| Compound | Symmetry | Functional | Volume [Å³/atom] |
|---|---|---|---|
| Sc$_3$AlO$_6$ | R$\bar{3}$ | r²SCANh | 11 |
| Th$_2$Cu$_2$Pb | Cmmm | r2SCAN | 24 |